DFT results

formula & symmetry & functional & result \\
\hline
VSbF$_{2}$ & C2/m, no. 12 & r²SCAN+U+rVV10 & magnitude of the Sb quadrupole coupling constant 231 MHz; highest Sb NQR frequency 69.0 MHz; principal component of the electric field gradient at the fluorine site -3.88 ×10²¹ V/m²; η$_{Q}$(F) 0.17 \\
LaNi$_{2}$Ga$_{3}$ & Cmcm, no. 63 & DFT-r2SCAN & magnitude of the Ni quadrupole coupling constant 6.62 MHz; highest Ni NQR frequency 3.39 MHz \\